Calculated properties

| crystal | system | theory | remark | isotropic ⁶⁹Ga hyperfine coupling a [MHz] | axial ⁶⁹Ga hyperfine coupling b (A∥ = a + 2b) [MHz] |
|---|---|---|---|---|---|
| alpha-gallium nitride | Sn_{Ga}-V_{Ga} complex, charge 0, spin 1, about Cs symmetry, nucleus: Ga with 4 N at 1.92 to 1.95 Å, 1.93 Å from the atom with the most spin, mean of 2 alike | HSE | the isotropic part lacks core polarization | -49.1 | 1.68 |